{"compound": "Cs2TaBr4I2", "space_group": "I4/mmm", "method": "SevenNet-l3i5 (machine-learned potential)", "Hill shear modulus [GPa]": 3.22, "Young's modulus (Voigt–Reuss–Hill average) [GPa]": 8.53, "elastic modulus C11 [GPa]": 12.85, "elastic modulus C12 [GPa]": 5.78, "elastic modulus C13 [GPa]": 6.51, "elastic modulus C33 [GPa]": 10.47}
{"compound": "MgAg₂SnTe₃Se", "space_group": "Ama2", "method": "PET-OMat-S (machine-learned potential)", "Hill shear modulus [GPa]": 12.13, "Young's modulus (Voigt–Reuss–Hill average) [GPa]": 32.73, "Γ-point frequency of the computational cell's topmost phonon branch [1/cm]": 250.3, "ΔE relative to the Cm ordered structure (50% unlike pairs) [meV/atom]": 2.871, "ν (Hill average)": 0.349, "longitudinal sound velocity vl (polycrystalline) [km s⁻¹]": 3.175}
{"compound": "Ag2FeCuP2O8", "space_group": "P-4", "system": "on the lattice of Ag2FeCuAs2O8", "method": "PET-OMat-S (machine-learned potential)", "remark": "doubtful: it relaxed to a cell whose proportions differ from the given one's by over 8%", "Hill shear modulus [GPa]": 19.83, "Young's modulus (Voigt–Reuss–Hill average) [GPa]": 50.96, "elastic modulus C11 [GPa]": 101.2, "elastic modulus C12 [GPa]": 36.01, "elastic modulus C13 [GPa]": 31.53, "elastic modulus C33 [GPa]": 30.98}
{"compound": "Ta₅Sb", "space_group": "P2/m", "method": "SevenNet-l3i5 (machine-learned potential)", "remark": "doubtful: it relaxed to a cell whose proportions differ from the given one's by over 8%", "Hill shear modulus [GPa]": 21.36, "Young's modulus (Voigt–Reuss–Hill average) [GPa]": 61.76, "ν (Hill average)": 0.446, "longitudinal sound velocity vl (polycrystalline) [km s⁻¹]": 3.800, "transverse sound velocity vt of the polycrystalline aggregate [km s⁻¹]": 1.185, "elastic Debye temperature θD [K]": 151.5}
{"compound": "indium oxybromide (InOBr)", "space_group": "Pmmn", "system": "using the TlOBr cell parameters", "method": "rev-vdW-DF2", "Hill shear modulus [GPa]": 16.24, "Young's modulus (Voigt–Reuss–Hill average) [GPa]": 38.58, "ν (Hill average)": 0.188}
{"compound": "PbAgTeF", "space_group": "P4/nmm", "method": "DFT-r2SCAN", "Hill shear modulus [GPa]": 19.71, "Young's modulus (Voigt–Reuss–Hill average) [GPa]": 52.95, "elastic modulus C11 [GPa]": 92.82, "elastic modulus C12 [GPa]": 40.46, "elastic modulus C13 [GPa]": 45.08}
{"compound": "Mo₅W₄Al", "space_group": "P4/mmm", "system": "using the Ta₅W₄Al cell parameters", "method": "SevenNet-l3i5 (machine-learned potential)", "Hill shear modulus [GPa]": 51.62, "Young's modulus (Voigt–Reuss–Hill average) [GPa]": 141.1, "elastic modulus C11 [GPa]": 267.7, "elastic modulus C12 [GPa]": 144.2, "elastic modulus C13 [GPa]": 139.5, "elastic modulus C33 [GPa]": 220.7}
{"compound": "Hf₃Te", "space_group": "I-4", "method": "PET-OMAD-S (machine-learned potential)", "Hill shear modulus [GPa]": 48.70, "Young's modulus (Voigt–Reuss–Hill average) [GPa]": 128.6, "elastic modulus C11 [GPa]": 186.0, "elastic modulus C12 [GPa]": 101.8, "elastic modulus C13 [GPa]": 76.57, "elastic modulus C33 [GPa]": 190.9}
{"compound": "CoPd2NiSi4", "space_group": "Pm", "method": "MACE-MPA-0 (machine-learned potential)", "Hill shear modulus [GPa]": 67.81, "Young's modulus (Voigt–Reuss–Hill average) [GPa]": 179.1, "ν (Hill average)": 0.321, "longitudinal sound velocity vl (polycrystalline) [km s⁻¹]": 6.106, "transverse sound velocity vt of the polycrystalline aggregate [km s⁻¹]": 3.138, "elastic Debye temperature θD [K]": 441.1}
{"compound": "PbNb₂S₆", "space_group": "P-31m", "method": "SevenNet-l3i5 (machine-learned potential)", "Hill shear modulus [GPa]": 12.15, "Young's modulus (Voigt–Reuss–Hill average) [GPa]": 32.29, "elastic modulus C11 [GPa]": 72.35, "elastic modulus C12 [GPa]": 42.41, "elastic modulus C13 [GPa]": 18.08, "elastic modulus C33 [GPa]": 28.27}
{"compound": "NiAgCu₆", "space_group": "Pmm2", "method": "EAM (force field)", "Hill shear modulus [GPa]": 25.90, "Young's modulus (Voigt–Reuss–Hill average) [GPa]": 72.47, "Γ-point frequency of the computational cell's topmost phonon branch [1/cm]": 263.0, "ν (Hill average)": 0.399, "longitudinal sound velocity vl (polycrystalline) [km s⁻¹]": 4.144, "transverse sound velocity vt of the polycrystalline aggregate [km s⁻¹]": 1.699}
{"compound": "In4B3P6Sb", "space_group": "R3m", "method": "PET-OMat-S (machine-learned potential)", "Hill shear modulus [GPa]": 34.07, "Young's modulus (Voigt–Reuss–Hill average) [GPa]": 88.43, "elastic modulus C11 [GPa]": 106.2, "elastic modulus C12 [GPa]": 49.79, "elastic modulus C13 [GPa]": 44.83, "elastic modulus C33 [GPa]": 177.3}
{"compound": "AgCu₂MnSe₄", "space_group": "Aem2", "method": "MACE-MPA-0 (machine-learned potential)", "Hill shear modulus [GPa]": 12.06, "Young's modulus (Voigt–Reuss–Hill average) [GPa]": 33.70, "Γ-point frequency of the computational cell's topmost phonon branch [1/cm]": 241.6, "energy per atom referenced to the I-42m atomic arrangement [meV/atom]": 6.372, "ν (Hill average)": 0.398, "longitudinal sound velocity vl (polycrystalline) [km s⁻¹]": 3.613}
{"compound": "WRu₆Si₅", "space_group": "Cmmm", "method": "PET-OMat-S (machine-learned potential)", "Hill shear modulus [GPa]": 63.18, "Young's modulus (Voigt–Reuss–Hill average) [GPa]": 174.4, "ν (Hill average)": 0.381, "longitudinal sound velocity vl (polycrystalline) [km s⁻¹]": 5.792, "transverse sound velocity vt of the polycrystalline aggregate [km s⁻¹]": 2.543, "elastic Debye temperature θD [K]": 361.8}
{"compound": "NaSnF₂I", "space_group": "P2₁/m", "method": "PET-MAD-S 1.6 (machine-learned potential)", "Hill shear modulus [GPa]": 12.64, "Young's modulus (Voigt–Reuss–Hill average) [GPa]": 32.76, "ν (Hill average)": 0.296, "longitudinal sound velocity vl (polycrystalline) [km s⁻¹]": 3.153, "transverse sound velocity vt of the polycrystalline aggregate [km s⁻¹]": 1.696, "elastic Debye temperature θD [K]": 197.7}
{"compound": "Cd2Zn4SSe5", "space_group": "Cm", "method": "Stillinger-Weber (force field)", "Hill shear modulus [GPa]": 31.18, "Young's modulus (Voigt–Reuss–Hill average) [GPa]": 80.43, "ν (Hill average)": 0.290, "longitudinal sound velocity vl (polycrystalline) [km s⁻¹]": 4.461, "transverse sound velocity vt of the polycrystalline aggregate [km s⁻¹]": 2.426, "elastic Debye temperature θD [K]": 279.9}